Computed values

Calculations on ordered Sn0.5Ge0.5F4 (space group C2/m) with r²SCAN yield a shear modulus G of 17 GPa and a Young's modulus of elasticity of 40 GPa.

With r²SCAN, we obtain for CdK2SiO4 (space group I-4) a shear modulus G of 19.7 GPa and a Young's modulus of elasticity of 53.2 GPa.

Calculations on Fe4ScB (space group P6/mmm) with r²SCAN yield a shear modulus G of 90 GPa and a Young's modulus of elasticity of 229 GPa.

With r2SCAN+rVV10, we obtain for ordered AlSb0.5As0.5 (space group Pmm2) a shear modulus G of 38 GPa and a Young's modulus of elasticity of 95 GPa.

Calculations on ThCN (space group C2/m) with r²SCAN yield a shear modulus G of 36.8 GPa and a Young's modulus of elasticity of 99 GPa.

Calculations on MgPbAg2S4 (space group I-4) with r²SCAN yield a shear modulus G of 13 GPa and a Young's modulus of elasticity of 37 GPa.

With r²SCAN, we obtain for Sc2BaSe4 (space group Pmmn) a shear modulus G of 23 GPa and a Young's modulus of elasticity of 60 GPa.

Calculations on Sr23O26 (space group P4/mmm) with r²SCAN yield a shear modulus G of 48 GPa and a Young's modulus of elasticity of 120 GPa.

Calculations on Ag17Ca2 (space group R-3m) with r²SCAN yield a shear modulus G of 24 GPa and a Young's modulus of elasticity of 65 GPa.

Calculations on Li3Ta8Ru3Ir5Sn3Ge5 (space group R3m) with r²SCAN yield a shear modulus G of 85 GPa and a Young's modulus of elasticity of 223 GPa.

Calculations on Hf3Co2CuInSb2 (space group Imm2) with r²SCAN yield a shear modulus G of 82 GPa and a Young's modulus of elasticity of 206 GPa.

With r²SCAN, we obtain for K2MgTe2 (space group Ibam) a shear modulus G of 8 GPa and a Young's modulus of elasticity of 20 GPa.

Calculations on CaPb2MgO6 (space group R3) with r²SCAN yield a shear modulus G of 55 GPa and a Young's modulus of elasticity of 144 GPa.

With r²SCAN, we obtain for Al2GaAgP2S2 (space group Pmc2_1) a shear modulus G of 30 GPa and a Young's modulus of elasticity of 80 GPa.

Calculations on Co2TeO6 (space group P321) with r2SCAN+U yield a shear modulus G of 79 GPa and a Young's modulus of elasticity of 207 GPa.

Calculations on In2TlRbTe4 (space group P4/mcc) with r2SCAN+rVV10 yield a shear modulus G of 15 GPa and a Young's modulus of elasticity of 36 GPa.

Calculations on In2Rh (space group Fddd) with r²SCAN yield a shear modulus G of 33 GPa and a Young's modulus of elasticity of 90 GPa.

With r²SCAN, we obtain for CuNdO3 (space group R-3c) a shear modulus G of 88 GPa and a Young's modulus of elasticity of 228 GPa.

Calculations on Y2O5C (space group C2/c) with r2SCAN+D4 yield a shear modulus G of 67 GPa and a Young's modulus of elasticity of 175 GPa.

Calculations on InRuSi2P5 (space group P1) with r²SCAN yield a shear modulus G of 77 GPa and a Young's modulus of elasticity of 188 GPa.

With r²SCAN, we obtain for Ta2MgO4 (space group Pnnm) a shear modulus G of 131 GPa and a Young's modulus of elasticity of 320 GPa.

With r2SCAN+U, we obtain for NiSeO3 (space group Pnma) a shear modulus G of 65 GPa and a Young's modulus of elasticity of 165 GPa.

With r²SCAN, we obtain for WTi6N8 (space group Fm-3m) a shear modulus G of 177 GPa and a Young's modulus of elasticity of 433 GPa.

Calculations on ZrGe8Si3Se24 (space group C2) with r2SCAN+rVV10 yield a shear modulus G of 13 GPa and a Young's modulus of elasticity of 32 GPa.

Calculations on KSr2Nb3Ru8Sn5 (space group P4/mmm) with r2SCAN+rVV10 yield a shear modulus G of 29 GPa and a Young's modulus of elasticity of 74 GPa.

Calculations on YMg15 (space group P3m1) with r²SCAN yield a shear modulus G of 20 GPa and a Young's modulus of elasticity of 52 GPa.

With r²SCAN, we obtain for CoIn2Sn (space group P42/mnm) a shear modulus G of 25 GPa and a Young's modulus of elasticity of 66 GPa.

Calculations on PrPtSb (space group P-6m2) with r²SCAN yield a shear modulus G of 32 GPa and a Young's modulus of elasticity of 86 GPa.

With r²SCAN, we obtain for Co6Sc12Sb (space group Im-3) a shear modulus G of 40 GPa and a Young's modulus of elasticity of 103 GPa.

Calculations on ordered WSe1.5S0.5 (space group P6_3/mmc) with r2SCAN+rVV10 yield a shear modulus G of 39 GPa and a Young's modulus of elasticity of 93 GPa.

With r²SCAN, we obtain for BeLu2O4 (space group Pnma) a shear modulus G of 87 GPa and a Young's modulus of elasticity of 223 GPa.

With r²SCAN, we obtain for Hf2Ta6N9 (space group Amm2) a shear modulus G of 142 GPa and a Young's modulus of elasticity of 361 GPa.